| Formula | Space group | Case | Functional | Remark | Result |
|---|---|---|---|---|---|
| Br3INa(001) surface | P-1, triclinic | film 16.1 angstroms in thickness | HSE06 | - | calculated energy band gap 2.67 eV |
| CsKC2 | Pnma | - | r2SCAN | - | E_f 0.08 eV per atom |
| Mg3Pd2RuSn3 | P-62m, hexagonal | Ga atom occupying a Sn lattice site (GaSn), 1/9 substitution | optB88-vdW | doubtful: it includes the strain energy of another functional's geometry | substitution energy -0.18 eV |
| TaRu3Si2 | P4/mmm | (110) surface, 8.2 Å film | EV93 | - | density of states within about 0.2 eV of the Fermi energy 0.544 states/eV per atom |
| beta-Li3PO4 | Pmn21 | Br substituting for O (site 3 of 3), 1 in 16 | HSE06 | - | substitution energy 6.70 eV |
| MoNbS8V2 | Imm2, orthorhombic | Hf atom occupying a vanadium lattice site (Hf_V), 1/4 substitution | HSE06+D3(BJ) | doubtful: it includes the strain energy of another functional's geometry | substitution energy -1.12 eV |
| CuRu2Ti3 | P4/mmm, tetragonal | Mn atom occupying a Cu lattice site (MnCu), 1/4 substitution | r2SCAN+rVV10 | - | substitution energy -0.31 eV |
| Ba3Bi4In2 | - | film with its surfaces parallel to the (010) planes, thickness t ≈ 7 Å (ordered-cell indices) | rMS-RPBEl | - | ionization energy 3.23 eV |